Relaxed structures from a DFT study of CH3C(C)NH adsorbed on Pt(111)

They can include metastable forms and reference structures, such as a clean host or a free molecule. Learned potentials proposed many of the starting structures, and made any amorphous part.

A slab (C3H4NPt76), relaxed in rev-vdW-DF2 with the first 38 atoms held:
84
Lattice="12.1874 0 0 -6.0937 10.5546 0 0 0 25" pbc="T T F"
Pt 0 0 6
Pt 4.811 0.555 6
Pt 9.622 1.111 6
Pt 2.245 1.667 6
Pt 7.056 2.222 6
Pt -0.321 2.777 6
Pt 4.49 3.333 6
Pt 9.301 3.889 6
Pt 1.924 4.444 6
Pt 6.735 5 6
Pt -0.641 5.555 6
Pt 4.169 6.111 6
Pt -3.207 6.666 6
Pt 1.604 7.222 6
Pt 6.414 7.777 6
Pt -0.962 8.333 6
Pt 3.849 8.888 6
Pt -3.528 9.444 6
Pt 1.283 9.999 6
Pt 3.207 0.37 8.283
Pt 8.018 0.926 8.283
Pt 0.641 1.481 8.283
Pt 5.452 2.037 8.283
Pt 10.263 2.592 8.283
Pt 2.886 3.148 8.283
Pt 7.697 3.703 8.283
Pt 0.321 4.259 8.283
Pt 5.132 4.814 8.283
Pt -2.245 5.37 8.283
Pt 2.566 5.925 8.283
Pt 7.377 6.481 8.283
Pt 0 7.036 8.283
Pt 4.811 7.592 8.283
Pt -2.566 8.147 8.283
Pt 2.245 8.703 8.283
Pt -5.132 9.258 8.283
Pt -0.321 9.814 8.283
Pt 4.49 10.369 8.283
Pt 1.612 0.188 10.541
Pt 3.522 4.607 10.543
Pt 8.345 5.189 10.534
Pt 0.969 5.734 10.537
Pt 5.775 6.282 10.524
Pt -1.595 6.851 10.54
Pt 3.214 7.393 10.532
Pt -4.162 7.966 10.533
Pt 0.65 8.523 10.53
Pt 5.46 9.071 10.539
Pt -1.91 9.641 10.536
Pt 2.9 10.179 10.533
Pt 6.435 0.774 10.602
Pt 11.25 1.306 10.555
Pt 3.833 1.854 10.551
Pt 8.676 2.409 10.558
Pt 1.246 2.953 10.605
Pt 6.114 3.487 10.607
Pt -1.256 4.063 10.555
Pt 4.814 0.563 12.839
Pt 9.674 0.96 12.808
Pt 9.315 4.052 12.802
Pt 6.732 5.047 12.827
Pt -0.595 5.625 12.837
Pt 4.187 6.086 12.831
Pt -3.19 6.74 12.837
Pt 1.63 7.205 12.831
Pt 6.436 7.775 12.836
Pt -0.946 8.369 12.833
Pt 3.874 8.819 12.83
Pt -3.506 9.472 12.838
Pt 1.302 9.958 12.823
Pt -6.034 10.506 12.84
Pt 2.232 1.68 12.868
Pt 4.478 3.337 12.85
Pt 1.91 4.435 12.857
Pt 7.099 2.234 13.013
Pt -0.33 2.778 13.132
C 10.009 2.568 13.945
N 7.876 2.33 14.927
C 9.163 2.483 15.146
H 7.27 2.273 15.75
C 9.758 2.571 16.509
H 10.502 1.768 16.634
H -1.89 3.525 16.61
H 8.999 2.492 17.298

A slab (C3H4NPt76), relaxed in rev-vdW-DF2 with the first 38 atoms held:
84
Lattice="12.1874 0 0 -6.0937 10.5546 0 0 0 25" pbc="T T F"
Pt 0 0 6
Pt 4.811 0.555 6
Pt 9.622 1.111 6
Pt 2.245 1.667 6
Pt 7.056 2.222 6
Pt -0.321 2.777 6
Pt 4.49 3.333 6
Pt 9.301 3.889 6
Pt 1.924 4.444 6
Pt 6.735 5 6
Pt -0.641 5.555 6
Pt 4.169 6.111 6
Pt -3.207 6.666 6
Pt 1.604 7.222 6
Pt 6.414 7.777 6
Pt -0.962 8.333 6
Pt 3.849 8.888 6
Pt -3.528 9.444 6
Pt 1.283 9.999 6
Pt 3.207 0.37 8.283
Pt 8.018 0.926 8.283
Pt 0.641 1.481 8.283
Pt 5.452 2.037 8.283
Pt 10.263 2.592 8.283
Pt 2.886 3.148 8.283
Pt 7.697 3.703 8.283
Pt 0.321 4.259 8.283
Pt 5.132 4.814 8.283
Pt -2.245 5.37 8.283
Pt 2.566 5.925 8.283
Pt 7.377 6.481 8.283
Pt 0 7.036 8.283
Pt 4.811 7.592 8.283
Pt -2.566 8.147 8.283
Pt 2.245 8.703 8.283
Pt -5.132 9.258 8.283
Pt -0.321 9.814 8.283
Pt 4.49 10.369 8.283
Pt 6.419 0.729 10.534
Pt 11.226 1.289 10.539
Pt 8.65 2.411 10.523
Pt 1.277 2.951 10.532
Pt -1.29 4.072 10.531
Pt 8.33 5.201 10.546
Pt 0.967 5.727 10.529
Pt -1.605 6.845 10.538
Pt 3.212 7.386 10.535
Pt 0.642 8.506 10.539
Pt 5.457 9.064 10.541
Pt 2.89 10.174 10.533
Pt 1.61 0.157 10.556
Pt 3.848 1.836 10.557
Pt 6.061 3.518 10.604
Pt 3.551 4.593 10.606
Pt 5.786 6.309 10.551
Pt -4.15 7.999 10.604
Pt -1.939 9.609 10.559
Pt 4.95 0.472 12.807
Pt 9.614 1.109 12.831
Pt 2.097 1.711 12.808
Pt 7.099 2.209 12.824
Pt -0.385 2.802 12.837
Pt 9.28 3.892 12.829
Pt 1.883 4.462 12.828
Pt 6.746 5.021 12.843
Pt -0.66 5.55 12.837
Pt 4.175 6.123 12.84
Pt 1.624 7.199 12.837
Pt -0.919 8.265 12.841
Pt 3.865 8.87 12.833
Pt 1.342 9.954 12.839
Pt 6.03 10.541 12.836
Pt -3.198 6.694 12.855
Pt 6.442 7.795 12.866
Pt 4.48 3.301 13.013
Pt -3.515 9.463 13.139
C 3.32 0.616 13.95
N 4.171 2.588 14.929
C 3.649 1.401 15.15
H 4.405 3.15 15.751
C 3.395 0.858 16.514
H 2.325 0.623 16.619
H -2.149 10.466 16.636
H 3.695 1.561 17.302

A slab (C3H4NPt76), relaxed in rev-vdW-DF2 with the first 38 atoms held:
84
Lattice="12.1874 0 0 -6.0937 10.5546 0 0 0 25" pbc="T T F"
Pt 0 0 6
Pt 4.811 0.555 6
Pt 9.622 1.111 6
Pt 2.245 1.667 6
Pt 7.056 2.222 6
Pt -0.321 2.777 6
Pt 4.49 3.333 6
Pt 9.301 3.889 6
Pt 1.924 4.444 6
Pt 6.735 5 6
Pt -0.641 5.555 6
Pt 4.169 6.111 6
Pt -3.207 6.666 6
Pt 1.604 7.222 6
Pt 6.414 7.777 6
Pt -0.962 8.333 6
Pt 3.849 8.888 6
Pt -3.528 9.444 6
Pt 1.283 9.999 6
Pt 3.207 0.37 8.283
Pt 8.018 0.926 8.283
Pt 0.641 1.481 8.283
Pt 5.452 2.037 8.283
Pt 10.263 2.592 8.283
Pt 2.886 3.148 8.283
Pt 7.697 3.703 8.283
Pt 0.321 4.259 8.283
Pt 5.132 4.814 8.283
Pt -2.245 5.37 8.283
Pt 2.566 5.925 8.283
Pt 7.377 6.481 8.283
Pt 0 7.036 8.283
Pt 4.811 7.592 8.283
Pt -2.566 8.147 8.283
Pt 2.245 8.703 8.283
Pt -5.132 9.258 8.283
Pt -0.321 9.814 8.283
Pt 4.49 10.369 8.283
Pt 6.415 0.748 10.532
Pt 11.23 1.299 10.539
Pt 8.669 2.411 10.531
Pt 6.091 3.519 10.539
Pt -1.255 4.069 10.543
Pt 3.52 4.627 10.541
Pt 8.353 5.186 10.524
Pt 0.97 5.719 10.55
Pt 5.766 6.296 10.534
Pt 3.187 7.409 10.536
Pt -4.173 7.96 10.536
Pt 5.448 9.074 10.539
Pt 2.882 10.183 10.529
Pt 1.599 0.203 10.553
Pt 3.826 1.86 10.555
Pt 1.31 2.925 10.608
Pt -1.582 6.875 10.604
Pt 0.603 8.513 10.605
Pt -1.932 9.637 10.558
Pt 12.117 0.004 12.839
Pt 4.928 0.674 12.806
Pt 9.636 1.137 12.834
Pt 7.118 2.271 12.834
Pt 4.513 3.406 12.837
Pt 9.328 3.91 12.828
Pt 6.741 5.015 12.826
Pt -0.622 5.535 12.849
Pt 4.145 6.117 12.836
Pt -3.227 6.639 12.822
Pt 1.606 7.219 12.845
Pt 6.354 7.757 12.836
Pt 3.824 8.886 12.835
Pt -3.662 9.371 12.807
Pt 1.324 10.032 12.823
Pt -0.294 2.764 12.865
Pt 1.93 4.426 12.868
Pt -0.981 8.364 13.012
Pt 2.26 1.653 13.131
C 3.371 0.163 13.947
N -1.442 8.993 14.928
C -2.211 10.036 15.149
H -1.074 8.507 15.75
C -2.563 10.523 16.512
H 3.839 1.02 16.613
H -3.656 10.496 16.637
H -2.088 9.924 17.3

A slab (C3H4NPt76), relaxed in rev-vdW-DF2 with the first 38 atoms held:
84
Lattice="12.1874 0 0 -6.0937 10.5546 0 0 0 25" pbc="T T F"
Pt 0 0 6
Pt 4.811 0.555 6
Pt 9.622 1.111 6
Pt 2.245 1.667 6
Pt 7.056 2.222 6
Pt -0.321 2.777 6
Pt 4.49 3.333 6
Pt 9.301 3.889 6
Pt 1.924 4.444 6
Pt 6.735 5 6
Pt -0.641 5.555 6
Pt 4.169 6.111 6
Pt -3.207 6.666 6
Pt 1.604 7.222 6
Pt 6.414 7.777 6
Pt -0.962 8.333 6
Pt 3.849 8.888 6
Pt -3.528 9.444 6
Pt 1.283 9.999 6
Pt 3.207 0.37 8.283
Pt 8.018 0.926 8.283
Pt 0.641 1.481 8.283
Pt 5.452 2.037 8.283
Pt 10.263 2.592 8.283
Pt 2.886 3.148 8.283
Pt 7.697 3.703 8.283
Pt 0.321 4.259 8.283
Pt 5.132 4.814 8.283
Pt -2.245 5.37 8.283
Pt 2.566 5.925 8.283
Pt 7.377 6.481 8.283
Pt 0 7.036 8.283
Pt 4.811 7.592 8.283
Pt -2.566 8.147 8.283
Pt 2.245 8.703 8.283
Pt -5.132 9.258 8.283
Pt -0.321 9.814 8.283
Pt 4.49 10.369 8.283
Pt 1.627 0.173 10.536
Pt 6.433 0.729 10.527
Pt 11.244 1.31 10.534
Pt 3.871 1.827 10.536
Pt 8.679 2.426 10.534
Pt 1.303 2.963 10.531
Pt 6.111 3.515 10.534
Pt -1.25 4.103 10.547
Pt 3.547 4.607 10.524
Pt 8.361 5.198 10.539
Pt -1.59 6.861 10.545
Pt -1.903 9.597 10.545
Pt 2.9 10.207 10.525
Pt 1.003 5.771 10.588
Pt 5.787 6.3 10.557
Pt 3.212 7.408 10.556
Pt 0.682 8.493 10.593
Pt 5.467 9.067 10.557
Pt -4.213 7.953 10.657
Pt 0.058 0.052 12.812
Pt 4.864 0.539 12.838
Pt 9.662 1.186 12.834
Pt 2.299 1.656 12.833
Pt 7.1 2.234 12.833
Pt -0.279 2.817 12.83
Pt 4.536 3.283 12.831
Pt 9.353 3.919 12.834
Pt 1.953 4.401 12.828
Pt 6.809 4.977 12.819
Pt 4.226 5.991 12.801
Pt 3.872 9.033 12.803
Pt 1.3 10.058 12.837
Pt -0.551 5.596 12.858
Pt -3.107 6.667 12.864
Pt -0.87 8.327 12.872
Pt -3.452 9.471 12.854
Pt 6.509 7.786 13.04
Pt 1.712 7.24 13.176
C 3.57 7.453 13.977
N 5.705 7.701 14.947
C 4.42 7.563 15.175
H 6.311 7.781 15.768
C 3.824 7.521 16.54
H 3.081 8.328 16.637
H 3.283 6.571 16.672
H 4.583 7.625 17.326

A slab (C3H4NPt76), relaxed in rev-vdW-DF2 with the first 38 atoms held:
84
Lattice="12.1874 0 0 -6.0937 10.5546 0 0 0 25" pbc="T T F"
Pt 0 0 6
Pt 4.811 0.555 6
Pt 9.622 1.111 6
Pt 2.245 1.667 6
Pt 7.056 2.222 6
Pt -0.321 2.777 6
Pt 4.49 3.333 6
Pt 9.301 3.889 6
Pt 1.924 4.444 6
Pt 6.735 5 6
Pt -0.641 5.555 6
Pt 4.169 6.111 6
Pt -3.207 6.666 6
Pt 1.604 7.222 6
Pt 6.414 7.777 6
Pt -0.962 8.333 6
Pt 3.849 8.888 6
Pt -3.528 9.444 6
Pt 1.283 9.999 6
Pt 3.207 0.37 8.283
Pt 8.018 0.926 8.283
Pt 0.641 1.481 8.283
Pt 5.452 2.037 8.283
Pt 10.263 2.592 8.283
Pt 2.886 3.148 8.283
Pt 7.697 3.703 8.283
Pt 0.321 4.259 8.283
Pt 5.132 4.814 8.283
Pt -2.245 5.37 8.283
Pt 2.566 5.925 8.283
Pt 7.377 6.481 8.283
Pt 0 7.036 8.283
Pt 4.811 7.592 8.283
Pt -2.566 8.147 8.283
Pt 2.245 8.703 8.283
Pt -5.132 9.258 8.283
Pt -0.321 9.814 8.283
Pt 4.49 10.369 8.283
Pt 6.404 0.736 10.534
Pt 3.849 1.855 10.539
Pt 8.67 2.394 10.535
Pt 1.288 2.957 10.539
Pt 6.1 3.529 10.537
Pt -1.274 4.056 10.539
Pt 3.54 4.641 10.541
Pt 8.347 5.179 10.539
Pt 0.963 5.738 10.534
Pt -1.605 6.846 10.538
Pt 3.211 7.409 10.539
Pt 0.629 8.517 10.539
Pt 2.886 10.179 10.539
Pt 1.603 0.175 10.574
Pt 11.245 1.266 10.567
Pt 5.793 6.325 10.569
Pt -4.17 7.965 10.573
Pt 5.462 9.071 10.572
Pt -1.953 9.624 10.568
Pt 4.82 0.564 12.836
Pt 9.62 1.116 12.839
Pt 2.274 1.72 12.83
Pt 7.062 2.226 12.821
Pt -0.311 2.783 12.839
Pt 4.508 3.348 12.831
Pt 9.311 3.878 12.834
Pt 1.931 4.464 12.829
Pt 6.748 5.003 12.835
Pt -0.625 5.554 12.831
Pt 4.18 6.123 12.838
Pt -3.168 6.623 12.833
Pt 1.601 7.221 12.827
Pt -0.956 8.332 12.839
Pt 3.801 8.89 12.832
Pt 1.276 10.012 12.83
Pt 12.159 0.044 12.963
Pt 6.407 7.745 12.97
Pt -3.471 9.451 12.964
C -5.12 9.278 14.096
C -5.096 9.314 15.581
H 6.382 7.528 15.662
H 2.521 0.236 15.921
H 0.867 0.866 15.965
C 1.494 0.007 16.248
N 6.695 8.307 16.269
H -4.624 10.427 17.336
